DFT results

* Sn15HfTe16 (space group R-3m): r²SCAN+rVV10 magnetization M 0.0 μB/atom
* antiperovskite AlSc3C (space group Pm-3m): r²SCAN+rVV10 magnetization M 0.0 μB/atom
* TiMo2 (space group I4/mmm): r²SCAN magnetization M 0.0 μB/atom
* YLaTe3 (space group Cmcm): HSE06 magnetization M 0.0 μB/atom
* BaAu11Ga (space group C2/m): r²SCAN magnetization M 0.0 μB/atom
* Mg4TeSe2S (space group R3m): vdW-DF3-opt2 magnetization M 0.0 μB/atom
* Ti7TcO40S8 (space group P1): r²SCAN magnetization M 0.0 μB/atom
* GaCo4Fe7 (space group Cmmm): r²SCAN magnetization M 2.1 μB/atom
* AlB15As8P8 (space group C2): r²SCANh magnetization M 0.0 μB/atom
* CaPt3O6 (space group Cmmm): r²SCAN magnetization M 0.0 μB/atom
* orthorhombic InSmO3: r²SCAN (remark: 4f moments left out) magnetization M 0.0 μB/atom
* GaMg6Ge2 (space group P-62m): r²SCAN magnetization M 0.0 μB/atom
* Sn8Ge15ReO48 (space group P1): r²SCAN (remark: the magnetic order is undecided) magnetization M 0.0 μB/atom
* Sn2Ni9Nb (space group P4/mmm): r²SCAN magnetization M 0.0 μB/atom
* Ag7TlB24O40 (space group P1): r²SCANh magnetization M 0.0 μB/atom
* HgK2Te2 (space group Ibam): r²SCAN+rVV10 magnetization M 0.0 μB/atom
* Sr3Si2As4 (space group C2/c): r²SCAN magnetization M 0.0 μB/atom
* InTe7S16 (space group R-3m): HSE06+D3 magnetization M 0.0 μB/atom
* β-ZnC2O4: r²SCAN+rVV10 magnetization M 0.0 μB/atom
* Ru2BaO8 (space group C2/m): r²SCAN+U magnetization M 0.0 μB/atom
* Au3Pd8 (space group C2/m): r²SCAN (remark: the magnetic order is undecided) magnetization M 0.2 μB/atom
* La3InO6 (space group Cmc21): r²SCAN+rVV10 magnetization M 0.0 μB/atom
* Pt3Sm2Ge5 (space group Ibam): r²SCAN (remark: 4f moments left out) magnetization M 0.0 μB/atom
* SnGa4S7 (space group Pc): r²SCAN+rVV10 magnetization M 0.0 μB/atom